{"formula": "H interstitial near the Al2O3/In0.5Ga0.5As(110) interface", "case": "8.0 Å into the In0.5Ga0.5As from interface 2, the lower (110) face of In0.5Ga0.5As against Al2O3, bonded to 1 As at charge +1, bonded to 1 Ga at charge -1", "xc": "r²SCAN", "remark": "one site in one model; shallow levels aren't counted", "stable charge across the gap of In0.5Ga0.5As [e]": 1}
{"formula": "In_P point defect near the interface of a coherent In0.5Ga0.5As epilayer on InP(001)", "case": "5.2 Å deep in InP, measured from interface 1, 4-fold coordinated by In", "xc": "r²SCAN", "remark": "one site in one model; shallow levels aren't counted", "stable charge across the gap of In0.5Ga0.5As [e]": 0.00}